Calculated properties

According to r2SCAN+rVV10, one N2 molecule in non-crystalline MgSiO3 (at one cell's bottleneck, in a ring of 3 Mg, 3 Si and 6 O atoms, centred 1.32 Å from the nearest atom of the undisturbed glass, closest contact N to Mg 2.33 Å) (remark: not checked against measurements; a learned potential made the glass; bonds of the glass change; a lower path may be missing; the top is approximate, as no saddle converged) has an Ea for permeation (highest transition state on the easiest route through the glass vs. the free gas) of 3.29 eV, an overall diffusion barrier along the optimal minimum-energy path (MEP) through the glass, referenced to the lowest-energy site of 3.28 eV and a zero-point energy correction to the permeation barrier of 0.06 eV.
At the r2SCAN level, a complex of a scandium-for-silicon substitution and an interstitial fluorine atom in 4H-SiC (P6_3mc) (4H polytype, charge 0, C1 symmetry, atom: the defect's F, with 1 C and 1 Sc as neighbours) shows a C-F-Sc angle of 159 degrees.
At the LAK on r2SCAN geometries level, an O atom (neighbours Ga at 1.85 Å (which has 5 O), Ga at 1.90 Å (5 O), Ga at 1.94 Å (4 O); 2.62 Å from the defect) at interstitial H (charge -1; as H on metal; nearest metals Ga at 1.7 Å, Ga at 1.8 Å, Ga at 2.6 Å, Ga at 2.9 Å and Ga at 3.2 Å) in amorphous Ga2O3 (remark: such values missed their lab check; a learned potential made the glass; usually not the lowest form at this charge) shows a ¹⁷O quadrupole coupling constant (C_Q) of 4.70 MHz and a quadrupolar asymmetry parameter ηQ of 0.64.
According to binary-encounter-Bethe (BEB) theory on Hartree-Fock orbitals with an ωB97M-V threshold, gaseous WH (name: tungsten monohydride) (remark: not checked against measurements; its ionization threshold is unsure) has a total ionisation cross section σ_ion for 8 eV electrons of 0.0126 Å², a total ionisation cross section σ_ion for 10 eV electrons of 0.766 Å², a total ionisation cross section σ_ion for 12 eV electrons of 1.78 Å² and a total ionisation cross section σ_ion for 15 eV electrons of 3.30 Å².